Calculated properties

C$_{14}$H$_{14}$AgClN$_{4}$O$_{4}$ in P$\bar{1}$, No. 2
functional: r2SCAN+rVV10
calculated least direct gap: 3.66 eV

TlTmSe2 in R-3m
functional: GW (G0W0@r2SCAN)
remark: 4f levels left out
calculated least direct gap: 3.16 eV
quasiparticle weight at valence top: 0.79
quasiparticle weight at conduction bottom: 0.81
calculated band gap with spin-orbit coupling: 1.95 eV
calculated least direct gap with spin-orbit coupling: 3.00 eV